* CCHCHCO on Ru(10$\bar{1}$1): RPBE//rev-vdW-DF2 (remark: the same calculation in rev-vdW-DF2 missed its lab check) formation energy relative to CH$_4$(g), H$_2$O(g) and H$_2$(g) 4.96 eV
* AlFI$_3$ adsorbate on Al-terminated γ-TiAl (110): optB88-vdW//rev-vdW-DF2 (remark: the same calculation in rev-vdW-DF2 missed its lab check) reaction energy to form it from solid aluminum and gaseous HF, HI and H$_2$ -6.64 eV